PBEsol ΔSCF on r2SCAN+rVV10 geometries predicts that a C atom (bonded to H, 2 C and Ru; one of 9 alike) of intact adsorbed RuCp2 on Ru(0001)-p(2×2)-O (θ = 1/4, hcp sites) (adsorbate coverage of 0.99 per nm²) (remark: its lab check passed, but had no case like this; the hole is probably overscreened in this small cell; a charge-transfer final state, so the main line may lie higher) has an E_B(C 1s) (E_F = 0, calibrated to one experimental line) of 284.89 eV.

r2SCAN+rVV10 + SOC gives Nb on Mo's site beside O on S's site in free-standing monolayer 2H-MoS2 (remark: such values missed their lab check) a (0/+) level relative to the valence band maximum of -0.26 eV, a (0/+) level's depth below the conduction band minimum of 1.99 eV, a defect level ε(+1/0) with respect to the vacuum level of -6.38 eV, a (-/0) level relative to the valence band maximum of 0.60 eV, a (-/0) level's depth below the conduction band minimum of 1.12 eV and a defect level ε(0/-1) with respect to the vacuum level of -5.52 eV.

PBE0-D3(BJ)/SMD//B3LYP-D4 with no outer waters gives the aqueous conversion of [Cu(C5H7NO4)(H2O)]⁻ (distorted T-shaped, singlet, ligand bound by 1 amine N and 1 carboxyl O) to [Cu(C5H7NO4)(H2O)3]⁻ (tetrahedral, singlet, ligand bound by 1 amine N) (balanced by liquid water; ligand, in any protonation state: L-glutamate) (remark: not checked against measurements) a Gibbs energy change under standard-state conditions at 25 °C of 22.8 kJ/mol.

optB88-vdW//r2SCAN+rVV10 predicts that the reaction C4H10N* → C4H9N + H* at a full inhibitor layer of butylamine (bound by BuNH2 → C4H10N* + ½ H2; 6.1 per nm²) on clean Cu(111) surface (simulation cell cross-section 1.48 nm²) (remark: r2SCAN+rVV10 missed its lab check on layers' densities and losses) has an energy barrier of 1.16 eV, an energy change of reaction, with the products still adsorbed of 0.60 eV, a reaction energy to the separated products of 1.60 eV and an energy of desorption of the volatile product of 1.00 eV.

DD-RSH-CAM gives an antimony-on-phosphorus substitution in zinc-blende indium phosphide (F-43m) a nearest-neighbour Sb–In distance, charge state 0 of 2.73 Å and a Sb displacement from the ideal lattice site, charge state 0 of 0.01 Å.

LDA predicts that La-substituted wurtzite Al0.67Sc0.33N (16.7% cation-site substitution) ((0001) film, ε_xx = ε_yy = -2%, single SQS cell (Al24Sc16La8N48)) (remark: not checked against measurements) has a longitudinal bulk acoustic wave velocity along the c axis, open circuit of 7.26 km/s.

B2GP-PLYP-D3(BJ)//ωB97X-D3(BJ) gives the gas-phase dissociative electron attachment e⁻ + Ga(C5Me5)Me2 → Ga(C5Me5)Me + CH3⁻ (remark: not checked against measurements) a thermodynamic threshold energy at 0 K of 3.07 eV.

RPBE//r2SCAN+rVV10 gives the reaction Si(SiH3)4(g) → Si(SiH3)3* + SiH3* (dissociative adsorption) at the two atoms of one dimer (bare Si and bare Si) on otherwise passivated Si(001)-(2×1):Cl surface (slab area 2.36 nm² per cell) (remark: r2SCAN+rVV10 missed its lab check on barriers) an E(TS) − E(adsorbed reactants) of 1.31 eV, an E(TS) − E(separated reactants) of 1.67 eV, a reverse barrier height of 1.39 eV and a largest energy rise from any state to any later state along the reaction coordinate of 1.67 eV.